When Pnma GdScO3(100) on Fd-3m La2Zr2O7(110) is calculated with r²SCAN+rVV10 with HSE06 band edges (remark: 4f levels left out), the valence offset (film less substrate) is -0.39 eV and the conduction offset (film less substrate) is 0.34 eV.

We ran r²SCAN+rVV10 with HSE06 band edges on the tetragonal Sr$_{3}$Ti$_{2}$O$_{7}$ (001)/tetragonal InGaSb$_{2}$ (001) [zincblende (100)] heterojunction and found that its valence offset (film less substrate) is -3.26 eV and its conduction offset (film less substrate) is 0.08 eV.

When Pnma GeS(100) on Fm-3m BaF2(111) is calculated with r²SCAN+rVV10 with HSE06 band edges, the valence offset (film less substrate) is 4.15 eV and the conduction offset (film less substrate) is -3.00 eV.

We ran r²SCAN+rVV10 with HSE06 band edges on the cubic Si (111)/wurtzite-stannite Cu$_{2}$MgSiSe$_{4}$ (010) heterojunction and found that its valence offset (film less substrate) is 0.88 eV and its conduction offset (film less substrate) is -0.12 eV.

When the orthorhombic Ca$_{2}$Si (011)/monoclinic ZrS$_{3}$ (001) heterojunction is calculated with r²SCAN+rVV10 with HSE06 band edges, the valence offset (film less substrate) is 1.52 eV and the conduction offset (film less substrate) is 0.24 eV.

We ran r²SCAN+rVV10 with HSE06 band edges on the cubic CaF$_{2}$ (110)/monoclinic HfSe$_{3}$ (001) heterojunction and found that its valence offset (film less substrate) is -3.13 eV and its conduction offset (film less substrate) is 5.54 eV.

When the cubic GaP (110)/cubic LaAlO$_{3}$ (110) heterojunction is calculated with r²SCAN+rVV10 with HSE06 band edges, the valence offset (film less substrate) is 3.40 eV and the conduction offset (film less substrate) is 0.75 eV.

We ran r²SCAN+rVV10 with HSE06 band edges on the PbFCl-type BaHBr (001)/cubic BP (100) heterojunction and found that its valence offset (film less substrate) is -0.01 eV and its conduction offset (film less substrate) is 2.12 eV.

When the hexagonal AlN (11-20)/cubic Si (110) heterojunction is calculated with r²SCAN+rVV10 (remark: this method missed its lab check), the valence offset (film less substrate) is -2.42 eV and the conduction offset (film less substrate) is 1.76 eV. In the lab, the interface of Si with AlN shows a valence band offset of 2.8 eV (in size, film, XPS) and a conduction band offset of 2.3 eV (AlN's edge is the higher, film, evaluated from XPS band alignment).

When the post-perovskite CaPtO$_{3}$ (010)/orthorhombic AlInN$_{2}$ (010) [wurtzite (10-10)] heterojunction is calculated with r²SCAN+rVV10 with HSE06 band edges, the valence offset (film less substrate) is -0.14 eV and the conduction offset (film less substrate) is 0.45 eV.

We ran r²SCAN+rVV10 with HSE06 band edges on the tetragonal Cu$_{2}$S (102)/orthorhombic GeSe (100) heterojunction and found that its valence offset (film less substrate) is 0.15 eV and its conduction offset (film less substrate) is 0.13 eV.

When the tetragonal BaSrTi$_{2}$O$_{6}$ (100) [perovskite (110)]/zinc-blende BeTe (110) heterojunction is calculated with r²SCAN+rVV10 with HSE06 band edges, the valence offset (film less substrate) is -3.50 eV and the conduction offset (film less substrate) is -2.58 eV.

When the orthorhombic La$_{2}$TiO$_{5}$ (001)/cubic PbSe (110) heterojunction is calculated with r²SCAN+rVV10 with HSE06 band edges, the valence offset (film less substrate) is -2.49 eV.

When Fd-3m La2Hf2O7(110) on F-43m CdSe(110) is calculated with r²SCAN+rVV10 with HSE06 band edges, the valence offset (film less substrate) is -1.25 eV and the conduction offset (film less substrate) is 3.27 eV.

We ran HSE06 on the tetragonal CdSiAs$_{2}$ (101)/tetragonal AgGaSe$_{2}$ (101) heterojunction, fit 2 (remark: this method missed its lab check) and found that its valence offset (film less substrate) is 0.84 eV and its conduction offset (film less substrate) is 0.90 eV.

When the hexagonal BN (0001)/corundum-type Mg$_{4}$Nb$_{2}$O$_{9}$ (0001) heterojunction is calculated with r²SCAN+rVV10 with HSE06 band edges, the valence offset (film less substrate) is -1.04 eV and the conduction offset (film less substrate) is -0.77 eV.

When the tetragonal Sm$_{2}$O$_{2}$Te (101)/TiO$_{2}$ (110) (P4$_{2}$/mnm) heterojunction is calculated with r²SCAN+rVV10 with HSE06 band edges (remark: 4f levels left out), the valence offset (film less substrate) is 2.79 eV and the conduction offset (film less substrate) is 1.44 eV.

We ran HSE06 on the tetragonal CdGeAs$_{2}$ (101)/tetragonal CdSnP$_{2}$ (101) heterojunction, fit 2 (remark: not checked against measurements) and found that its valence offset (film less substrate) is 0.41 eV and its conduction offset (film less substrate) is -0.34 eV.

We ran r²SCAN+rVV10 with HSE06 band edges on I4/mmm Ba2SnO4(001) on Fm-3m GeTe(100) and found that its valence offset (film less substrate) is -4.41 eV and its conduction offset (film less substrate) is -0.27 eV.

We ran r²SCAN+rVV10 with HSE06 band edges on the cubic ZnSe (110)/hexagonal K$_{3}$As (0001) heterojunction and found that its valence offset (film less substrate) is -2.10 eV and its conduction offset (film less substrate) is -0.48 eV.

We ran r²SCAN+rVV10 with HSE06 band edges on P-3m1 HfS2(0001) on R-3m Ba3Nb2O8(0001) and found that its valence offset (film less substrate) is -0.23 eV and its conduction offset (film less substrate) is -4.57 eV.

We ran r²SCAN+rVV10 with HSE06 band edges on the hexagonal SrAgP (10-10)/tetragonal SnO (001) heterojunction and found that its valence offset (film less substrate) is 0.41 eV and its conduction offset (film less substrate) is 1.11 eV.

We ran r²SCAN+rVV10 with HSE06 band edges on the tetragonal AlInP$_{2}$ (100) [zincblende (110)]/1:2 ordered perovskite Ba$_{3}$MgNb$_{2}$O$_{9}$ (11-20) heterojunction and found that its valence offset (film less substrate) is 3.23 eV and its conduction offset (film less substrate) is 1.16 eV.

When the HfO$_{2}$ (011) (Pbca)/monoclinic Ta$_{2}$O$_{5}$ (100) heterojunction is calculated with r²SCAN+rVV10 with HSE06 band edges, the valence offset (film less substrate) is 0.28 eV and the conduction offset (film less substrate) is 1.61 eV.

We ran r²SCAN+rVV10 with HSE06 band edges on the rhombohedral Ba$_{2}$NF (10-14)/orthorhombic SiS$_{2}$ (010) heterojunction and found that its valence offset (film less substrate) is 2.90 eV and its conduction offset (film less substrate) is 0.86 eV.

We ran r²SCAN+rVV10 with HSE06 band edges on the monoclinic PrCuS2 (001)/X1-La2SiO5 (10-1) heterojunction (remark: 4f levels left out) and found that its valence offset (film less substrate) is 2.33 eV and its conduction offset (film less substrate) is -1.85 eV.

When the rhombohedral MgAl$_{2}$Se$_{4}$ (0001)/orthorhombic ScAlN$_{2}$ (010) [wurtzite (10-10)] heterojunction is calculated with r²SCAN+rVV10 with HSE06 band edges, the valence offset (film less substrate) is -0.87 eV and the conduction offset (film less substrate) is -3.12 eV.

When the zinc-blende BeTe (110)/cubic SiGe (110) heterojunction is calculated with r²SCAN+rVV10 with dielectric-dependent hybrid r²SCAN band edges (remark: not checked against measurements), the valence offset (film less substrate) is -0.92 eV and the conduction offset (film less substrate) is 0.79 eV.

We ran r²SCAN+rVV10 with HSE06 band edges on the hexagonal MoTe$_{2}$ (0001)/cubic BeS (111)B heterojunction and found that its valence offset (film less substrate) is 0.83 eV and its conduction offset (film less substrate) is -2.04 eV.

When R-3 ZnSnF6(01-12) on Pmc21 ScAlN2(010) [wurtzite (10-10)] is calculated with r²SCAN+rVV10 with HSE06 band edges, the valence offset (film less substrate) is -5.49 eV and the conduction offset (film less substrate) is -3.38 eV.

We ran r²SCAN+rVV10 with HSE06 band edges on P-4m2 Ga2AsP(001) [zincblende (100)] on I41/a BaWO4(001) and found that its valence offset (film less substrate) is 4.48 eV and its conduction offset (film less substrate) is 0.03 eV.

We ran r²SCAN+rVV10 with HSE06 band edges on the tetragonal BaZrN$_{2}$ (001)/pyrite-type PtAs$_{2}$ (100) heterojunction and found that its valence offset (film less substrate) is -1.04 eV.